Simulation summary

With HSE06 on r²SCAN+rVV10 geometries, we obtain for rock salt GaN with Ca on 4.17% of the cation sites and Ta on 2.08% of the cation sites (stress-free, one quasi-random Ga45Ca2TaN48 cell) (remark: not checked against measurements) an E_VBM − E_VBM(wurtzite), aligned at the anions of 0.11 eV and a lowest unoccupied level relative to that of the wurtzite phase, aligned at the anions of -1.21 eV.

Calculations on layered hexagonal (held flat) Al0.75Sc0.25N with Gd on 12.5% of the cation sites (stress-free, one quasi-random Al30Sc12Gd6N48 cell) with HSE06 on r²SCAN+rVV10 geometries (remark: not checked against measurements; 4f levels left out) yield an E_VBM − E_VBM(wurtzite), aligned at the anions of 1.10 eV and a lowest unoccupied level relative to that of the wurtzite phase, aligned at the anions of -0.61 eV.

With HSE06 on r²SCAN+rVV10 geometries, we obtain for layered hexagonal (held flat) Al0.83Sc0.17N with La on 4.17% of the cation sites (stress-free, one quasi-random Al38Sc8La2N48 cell) (remark: not checked against measurements) an E_VBM − E_VBM(wurtzite), aligned at the anions of 0.85 eV and a lowest unoccupied level relative to that of the wurtzite phase, aligned at the anions of -0.09 eV.

Calculations on cubic rocksalt (B1) AlN with 50% gallium substitution on the cation sublattice (fully relaxed, single Al24Ga24N48 SQS) with HSE06 on r²SCAN+rVV10 geometries (remark: not checked against measurements) yield an E_VBM − E_VBM(wurtzite), aligned at the anions of 0.54 eV and a lowest unoccupied level relative to that of the wurtzite phase, aligned at the anions of -0.38 eV.

Calculations on zinc blende AlN with Ca on 25% of the cation sites and Si on 25% of the cation sites (stress-free, one quasi-random Al24Ca12Si12N48 cell) with HSE06 on r²SCAN+rVV10 geometries (remark: not checked against measurements) yield an E_VBM − E_VBM(wurtzite), aligned at the anions of 0.28 eV and a lowest unoccupied level relative to that of the wurtzite phase, aligned at the anions of -0.18 eV.

Calculations on cubic rocksalt (B1) AlN with 25% yttrium substitution on the cation sublattice (fully relaxed, single Al36Y12N48 SQS) with HSE06 on r²SCAN+rVV10 geometries (remark: not checked against measurements) yield an E_VBM − E_VBM(wurtzite), aligned at the anions of 0.64 eV and a lowest unoccupied level relative to that of the wurtzite phase, aligned at the anions of -0.41 eV.

Calculations on zinc blende AlN with B on 8.33% of the cation sites (stress-free, one quasi-random Al44B4N48 cell) with HSE06 on r²SCAN+rVV10 geometries (remark: not checked against measurements) yield an E_VBM − E_VBM(wurtzite), aligned at the anions of -0.13 eV and a lowest unoccupied level relative to that of the wurtzite phase, aligned at the anions of -1.45 eV.

Calculations on layered hexagonal AlN co-doped with 8.33 cat% Zn and 8.33 cat% Hf, held flat (fully relaxed, single Al40Zn4Hf4N48 SQS) with HSE06 on r²SCAN+rVV10 geometries (remark: not checked against measurements) yield an E_VBM − E_VBM(wurtzite), aligned at the anions of 0.68 eV and a lowest unoccupied level relative to that of the wurtzite phase, aligned at the anions of 0.50 eV.